Simulation summary

IrPt₂Ti (No. 123), (221) facet
functional: DFT-r2SCAN
work function: 4.88 eV

CsSc₃Te₄ (No. 166), (101̄4) facet
functional: DFT-r2SCAN
work function: 3.09 eV

Sc₂SeSi (No. 63), (010) facet
functional: DFT-r2SCAN
work function: 3.50 eV

LuNi (No. 221), (221) facet, no spin
functional: DFT-r2SCAN
work function: 3.27 eV

B₂Fe₅Si (No. 140), (001) facet
functional: DFT-r2SCAN
work function: 4.69 eV

CoTc₃ (No. 194), (0001) facet
functional: DFT-r2SCAN
work function: 4.96 eV

CoRh₂S₄ (No. 12), (221̄) facet, no spin
functional: r2SCAN+rVV10
work function: 5.49 eV

HfLaN₂ (No. 166), (101̄4) facet
functional: DFT-r2SCAN
work function: 1.71 eV

N₁₂Sc₅Ta₆ (No. 166), (0001) facet
functional: DFT-PBEsol
work function: 6.26 eV

NaCo3O6 (Cmcm), (001) surface
functional: DFT-r2SCAN
work function: 3.50 eV

Mn₄Se₈Si (No. 216), (100) facet
functional: DFT-r2SCAN
work function: 5.08 eV

Ca2NiSi3 (Fddd), (011) surface, no spin
functional: DFT-r2SCAN
work function: 3.76 eV

NiPd₃Si₄ (No. 11), (102̄) facet, no spin
functional: DFT-r2SCAN
work function: 4.75 eV

BeLa₃N₃ (No. 123), (210) facet
functional: DFT-r2SCAN
work function: 2.21 eV

Bi₂Pb₂Te₅ (No. 164), (0001) facet
functional: r2SCAN+rVV10
work function: 5.63 eV

MoNaO₃ (No. 62), (110) facet
functional: DFT-r2SCAN
work function: 4.04 eV

GaSbTa (No. 129), (001) facet
functional: DFT-PBEsol
work function: 4.64 eV

CoTh (No. 194), (101̄2) facet, no spin
functional: r2SCAN+rVV10
work function: 3.47 eV

AlScSiTe (No. 164), (0001) facet
functional: r2SCAN+rVV10
work function: 5.47 eV

In₂La (No. 74), (011) facet
functional: DFT-r2SCAN
work function: 3.54 eV

PaTa (P4/nmm), (110) surface
functional: DFT-r2SCAN
work function: 3.87 eV

full-Heusler HfRu₂Sn, (110) facet
functional: DFT-r2SCAN
work function: 4.25 eV

S₄Ti₃ (No. 164), (0001) facet
functional: r2SCAN+rVV10
work function: 5.53 eV

Ra2P (I4/mmm), (101) surface
functional: r2SCAN+D4
work function: 2.32 eV